polar orthorhombic HfO2 (space group 29) with cation-site Co at 3.12% and compensating O vacancies on 1.56% of the O sublattice, stress-free, one quasi-random Hf31CoO63 cell | HSE06 (remark: not checked against measurements) | Hill bulk modulus: 210 GPa | Hill shear modulus: 111 GPa